Simulation summary

bare cubic TaN(100), distorted, reaction Hf(NMe2)3* → Hf(NMe2)2* + NMe2* (further dissociation; following Hf(NMe2)4 → Hf(NMe2)3* + NMe2*; the grafted Hf is bonded to one N of the surface), in-plane supercell area 1.54 nm²; r2SCAN+rVV10 (remark: its electronic state is in doubt; the ideal slab's distortion is peculiar to this cell); q<sub>Bader</sub> of the reacting Ta atom at the TS: 1.84 e; q<sub>Bader</sub> of the reacting Hf atom at the TS: 1.73 e; q<sub>Bader</sub> of the reacting N atom at the TS: -1.23 e